We ran LDA on β-zinc pyrovanadate (-3.6% uniaxial strain parallel to [100]) and found that its total energy per atom referenced to zero strain is 6.244 meV/atom and its longitudinal stress in uniaxial tension (+) or compression (−) is -5.092 GPa.
We ran PBE on GeHfIn2O7 in Cm (under biaxial strain of +1.5% in the (001) plane) and found that its total energy per atom referenced to zero strain is 3.688 meV/atom and its average in-plane stress (tensile positive) is 2.635 GPa.
We ran PBE+D3(BJ) on Se (selenium) in P3121 (under biaxial strain of +1.2% in the (0001) plane) and found that its total energy per atom referenced to zero strain is 0.137 meV/atom and its average in-plane stress (tensile positive) is 0.374 GPa.
When Mg2O5Zn3 in Cm (under biaxial strain of -2.4% in the (001) plane) is calculated with MACE-MPA-0 (machine-learned potential), the total energy per atom referenced to zero strain is 6.693 meV/atom and the average in-plane stress (tensile positive) is -3.620 GPa.